Computed values

Ru(PhEt)(chd) adsorbed on Ru(10-15) precovered with 11.8 H per nm², 1.69 nm² cell, PhEt: ethylbenzene, chd: 1,3-cyclohexadiene
functional: rev-vdW-DF2
remark: an adsorbate's ring lies on the surface, and has nearly left its metal
d_min(Ru_ads-Ru_surf): 2.55 angstrom
d(C_ads–Ru_surf), shortest: 2.15 angstrom
longest C-C bond length in the adsorbate: 1.53 angstrom
max. Ru-C bond length (adsorbate): 2.53 angstrom
length of the Ru–H bond in the adsorbed state: 1.95 angstrom